Computed values

* freestanding (-101)-oriented monoclinic ZrO2 (P21/c) thin film with a thickness of 8 cation layers, double-sided H2O adsorption, 1 per side per 35 Å² cell: r²SCAN+rVV10 (remark: not checked against measurements) mean bond distance from surface O to its 3 nearest-neighbor cations 2.11 Å, Bader partial charge averaged over surface oxygen atoms bridging 3 cations -1.32 e, average M–OH bond length for surface OH coordinated to 1 cation 1.98 Å, average Bader charge of surface OH bonded to 1 cation -0.65 e, mean bond distance from surface OH to its 2 neighbouring cations 2.20 Å, average Bader charge of surface OH bonded to 2 cations -0.69 e
* unsupported (101) nanosheet comprising 6 cationic layers of t-HfO2 (P42/nmc), bare slab, Miller indices for a 3.6 × 3.6 × 5.2 Å cell: r²SCAN+rVV10 (remark: not checked against measurements) mean bond distance from surface O to its 3 nearest-neighbor cations 2.22 Å, Bader partial charge averaged over surface oxygen atoms bridging 3 cations -1.34 e, mean bond distance from surface O to its 4 nearest-neighbor cations 2.19 Å, Bader partial charge averaged over surface oxygen atoms bridging 4 cations -1.33 e
* freestanding (111)-oriented Hf0.5Zr0.5O2 thin film 2 cation layers thick, cut from the ferroelectric orthorhombic Pca2_1 phase, spontaneous polarization along c, Hf/Zr/Hf/Zr plane sequence, top and bottom surfaces each with 4 H2O added per 45 Å²: r²SCAN+rVV10 (remark: not checked against measurements) average M–O_3c bond length on the positive polar face 2.11 Å, average net atomic charge (Bader) of oxygen with 3 cation neighbors at the polarization's positive face -1.32 e, average M–O_4c bond length on the positive polar face 2.19 Å, average net atomic charge (Bader) of oxygen with 4 cation neighbors at the polarization's positive face -1.35 e, average cation–OH bond length for 1-fold coordinated OH on the positive polar surface 2.12 Å, average net Bader charge of 1-fold cation-coordinated OH at the positive polar surface -0.70 e